Computed values

DFT-PBEsol run on ordered Sn2HgSeS0.5Te1.5 (Pm) finished: volume per atom = 29.6 A^3/atom
rev-vdW-DF2 run on Bi1 Sb1 Te3 (R3m), 2D sheet, 1 layer thick finished: calculated band gap = 0.77 eV
rev-vdW-DF2 run on Ba2Ag3GaAl4 (P-4m2), Cu substituting for Ag (5-fold site), 16.7% Cu (remark: doubtful: this method may have relaxed the cell to another structure than the given one) finished: near-Fermi-level density of states (DOS, window half-width ≈ 0.4 eV) = 0.572 states/eV per atom
PBEsol+DMFT run on Hg1 Mn1 Te2 (R-3m) finished: long-time d-shell moment in the paramagnet (maximum over sites) = 3.177 μ_B, maximum equal-time d-shell moment = 3.399 μ_B
HSE12 run on Au1 H1 S1 (Aem2), 2D sheet, 1 layer thick finished: IP = 5.54 eV
DFT-r2SCAN run on As2 Mn2 O7 (C2/m), (110) facet, film 15.7 angstroms in thickness (remark: not the ground state) finished: surface energy γ = 0.50 J/m^2
TASK run on MgLa2VO6 (R-3), neutral O vacancy, 30-atom cell finished: net spin magnetisation per cell = 5 μ_B, maximum site-projected spin moment = 1.769 μ_B
DFT-HSE06 run on ordered CuGa0.5Al1.5 (P-4m2), Co_Cu center, 1 out of 8 finished: near-Fermi-level density of states (DOS, window half-width ≈ 0.4 eV) = 0.277 states/eV per atom
DFT-PBEsol run on ordered ScSe0.25S0.75 (Pm-3m), Ti_Sc center (next to 6 S), 1 out of 16 finished: near-Fermi-level density of states (DOS, window half-width ≈ 0.4 eV) = 0.594 states/eV per atom
PET-OMAD-S (machine-learned potential) run on Ba4 Ca3 Ge4 Mg1 (Pm) finished: polycrystalline transverse sound velocity = 2.031 km/s, elastic Debye temperature θD = 214.1 K
GAM run on Bi2 Cs1 Cu1 S4 (Cmcm) (remark: doubtful: it includes the strain energy of another functional's geometry) finished: formation energy = -0.41 eV per atom
DFT-HSE06 run on wurtzstannite Cu2ZnSnS4 (remark: doubtful) finished: calculated largest eigenvalue gap in the neighborhood of the Fermi level = 1.264 eV
PET-OMat-S (machine-learned potential) run on C4 Mo2 Si1 Zr1 (P3m1) finished: formation energy = 0.09 eV per atom
r2SCAN+rVV10 run on Pt1 Se1 Te1 (P3m1), Fe_Pt center (site 2 of 4), Fe doping level: 25% finished: near-Fermi-level density of states (DOS, window half-width ≈ 0.4 eV) = 0.439 states/eV per atom, degree of spin polarisation around EF = -10.13 %, net spin magnetisation per cell = 4.02 μ_B, maximum site-projected spin moment = 3.507 μ_B
DFT-r2SCAN run on Al1 Li2 Se4 Sr1 (I222) finished: near-Fermi-level density of states (DOS, window half-width ≈ 0.4 eV) = 0.696 states/eV per atom
SevenNet-l3i5 (machine-learned potential) run on C1 Mn6 N1 Sn2 (C2/m) finished: formation energy = -0.11 eV per atom
DFT-HSE06 run on I1 Mo3 Se3 (R-3), Va_Mo (q = 0) center, supercell size: 28 atoms, reference: pure elements (remark: doubtful: it includes the strain energy of another functional's geometry) finished: formation enthalpy = 2.13 eV
optB88-vdW run on Rh3 Si1 Y2 (P63/mmc), (10-10) facet, film 9.5 angstroms in thickness finished: near-Fermi-level density of states (DOS, window half-width ≈ 0.2 eV) = 0.715 states/eV per atom
DFT-PBEsol run on Mg1 Ni1 Tb1 (Cmcm), (001) facet, film 5.9 angstroms in thickness finished: electron work function = 3.41 eV
HSE06+D3 run on B1 Bi1 Ca1 S4 (C2/m), 2D sheet, 1 layer thick finished: calculated minimum vertical band gap = 3.497 eV
HISS run on Ba1 Cd2 K2 Te4 (C2/m), (010) facet, film 9.2 angstroms in thickness (remark: doubtful: it includes the strain energy of another functional's geometry) finished: surface energy γ = 0.40 J/m^2
PET-OMat-S (machine-learned potential) run on ordered Ir3Sn0.25Ge0.75 (P-42m) finished: formation energy = -0.04 eV per atom
DFT-PBEsol run on IrCo (R3m), Fe substituting for Co (site 4 of 4), 6.25% Fe (remark: not the ground state) finished: unit cell dimension a = 2.634 Å, lattice parameter c = 49.94 Å, ⟨d⟩ from the doped site to its 12 NNs = 2.607 Å, relative change in volume per atom = 0.195 %
DFT-r2SCAN run on Cu3 Fe1 Se4 (P-43m), Ga_Fe center, 1 out of 4 finished: near-Fermi-level density of states (DOS, window half-width ≈ 0.4 eV) = 0.537 states/eV per atom, degree of spin polarisation around EF = 38.92 %, net spin magnetisation per cell = 7.129 μ_B, maximum site-projected spin moment = 3.095 μ_B